Compound  Symmetry  Case  Functional  Remark  Result
monoclinic HfO2  P21/c  Ba on Hf's site next to a vacancy of O, on the O site with 3 Hf neighbours at a mean 2.08 Å, net spin 0 μB at charge 0 and 1 μB at charge -1  r2SCAN + one-dimensional multiphonon theory with HSE06 coupling  such values missed their lab check badly, and real capture can be far faster  direct multiphonon electron capture cross-section at 300 K, charge state 0 8.2e-16 cm²
4H-carborundum  -  (Ti<sub>Si</sub>–H<sub>i</sub>) defect complex, quasi-cubic (k) Si site, total magnetic moment 1 μB for q = 0 and 0 μB for q = -1, metastable configuration for q = 0  HSE06 + one-dimensional multiphonon theory  one charge is never the lowest (negative U); near or past the s-wave limit, so it only shows fast capture; such values missed their lab check badly, and real capture can be far faster  direct multiphonon hole capture cross-section at 300 K, charge state -1 2.8e-14 cm²; direct multiphonon hole capture cross-section at 150 K, charge state -1 4.8e-14 cm²; direct multiphonon hole capture cross-section at 450 K, charge state -1 2.3e-14 cm²; hole capture coefficient C<sub>p</sub> at 300 K by direct multiphonon capture, initial charge state -1 2.6e-07 cm³/s; apparent activation energy E<sub>σ</sub> for hole capture at charge -1, from the cross-section near 300 K -0.02 eV